DFT results

WSb₂S(010) (No. 12), 4.8 Å slab by PBEsol -> electron affinity 3.9 eV
Y₅SiSe₄(100) (No. 87), 9.0 Å slab by HSE06 (remark: doubtful: it includes the strain energy of another functional's geometry) -> γ_surf 1.0 J/m2
InBiSb₂Te₆, As substituting for Te (next to 1 In and 2 Sb) in a sheet, 1-in-12 replacement by HLE17 -> largest local magnetic moment (spin contribution) 0.170 μB
GaIn₇PAs₇ (No. 1) by r2SCAN -> a-axis length 4.254 Å, length of lattice vector b 7.370 Å, c 14.62 Å
Pt₄V (No. 12), Hf substituting for vanadium, 1-in-6 replacement by PBEsol -> energy of substitution -1.6 eV
IrKS₂(112̄0) (No. 160), 16.6 Å slab by HISS+SOC -> calculated bandgap energy 1.8 eV
SrN₆ (No. 70), neutral N monovacancy (2-fold site), calculated in a cell of 56 atoms by PBE0 -> calculated width of the largest electronic gap close to E_F 3.644 eV, calculated occupied-unoccupied gap 2.113 eV, net spin magnetic moment per cell 1 μB, largest local magnetic moment (spin contribution) 0.182 μB
GaZnNi₄Hf₂(112̄0) (No. 164), 10.1 Å slab by r²SCAN+rVV10 -> γ_surf 2.4 J/m2
IrRuBaAs₂ (No. 119) by PBEsol -> average volume per atom 21 Å^3/atom
Cu₂PtCo (No. 99), Al substituting for Pt, 1-in-8 replacement by r2SCAN -> DOS within ~0.4 eV of E_F 0.552 states/eV per atom, spin polarization near the Fermi level -42.72 %, net spin magnetic moment per cell 16.25 μB, largest local magnetic moment (spin contribution) 2.042 μB
V₂Co₂MgO₈ (No. 12), Sn substituting for vanadium, 1-in-4 replacement by PBEsol+U -> net spin magnetic moment per cell 13 μB, largest local magnetic moment (spin contribution) 2.861 μB
Ca3Pd2Sn3 (P-1), neutral Sn vacancy (3-fold site), 32-atom cell, from the pure elements by HSE06 (remark: doubtful: it includes the strain energy of another functional's geometry) -> defect formation energy 2.2 eV
TcSi (P213), neutral Si vacancy, 32-atom cell, Tc-rich by PBEsol -> defect formation energy 2.4 eV
Y₈As₃Te₄S (No. 166), neutral Y monovacancy (next to 2 As, 1 S and 3 Te), calculated in a cell of 32 atoms by r2SCAN -> DOS within ~0.4 eV of E_F 0.341 states/eV per atom
BaSeS (No. 63), 2D slab, number of layers: 1 by optB86b-vdW -> calculated lowest direct bandgap 1.588 eV
InZnBa (No. 12), neutral native Zn interstitial, 24-site supercell, all Δμ = 0 relative to the elemental phases by PBEsol -> defect formation energy 0.9 eV
PtHf₂S₃Se₃, neutral S monovacancy (site 2 of 3) in a sheet, calculated in a cell of 27 atoms by r2SCAN -> E_vac − E_VBM 6.0 eV
NiAg₂Sr₂O₂Se₂(100) (No. 139), 4.0 Å slab by HSE06 (remark: doubtful: it includes the strain energy of another functional's geometry) -> γ_surf 0.8 J/m2
SnZrS₂Te₂ (No. 156), W substituting for Sn (next to 6 Te), 1-in-8 replacement by r²SCAN+rVV10 -> energy of substitution 0.9 eV
ScMg₂SbO₆ (No. 146) by r2SCAN -> a-axis length 5.204 Å, c 14.04 Å
Cu₃Co(112̄0) (No. 187), 3.7 Å slab by HSE06 (remark: doubtful: the cells may be in different spin or electronic states, so their differences needn't come from the stated change) -> net magnetization 0.5 μB per atom
Bi3SbS3Te3 (Cm), As substituting for S (next to 3 Bi), 1 in 9 by PET-OMat-S (machine-learned potential) (remark: doubtful: it includes the strain energy of another functional's geometry) -> energy of substitution 0.9 eV
CoPt3Ni3 (R3m) by EAM (force field) -> bulk modulus 194 GPa
CoPt2Ni (Cm), Cu substituting for Ni (site 3 of 3), 1 in 12 by r2SCAN -> DOS within ~0.4 eV of E_F 0.868 states/eV per atom, spin polarization near the Fermi level -60.16 %, net spin magnetic moment per cell 44.14 μB, largest local magnetic moment (spin contribution) 2.218 μB